At the r2SCAN meta-GGA level, substitutional Ag at the Ir site of the Σ5 (310)[001] symmetric tilt grain boundary in CsCl-type IrAl (ground-state solute position, one solute per 0.85 nm² of boundary) shows a smallest Ag-Al spacing around the Ag solute of 2.58 angstrom, a smallest Ag-Ir spacing around the Ag solute of 2.62 angstrom, a Q_Bader(Ag solute) of -0.64 e and a Voronoi volume of the Ag solute of 15.6 Å3.